Simulation summary

formula & space group & case & method & remark & surface energy per unit area [J m-2] \\
\hline
rock-salt gallium telluride & - & (110) facet, 10.2 Å thick film & MACE-MPA-0 (machine-learned potential) & - & 0.29 \\
TiSi & Cmmm & (100) surface, 16.2 Å film & HSE06 & doubtful: it includes the strain energy of another functional's geometry & 1.70 \\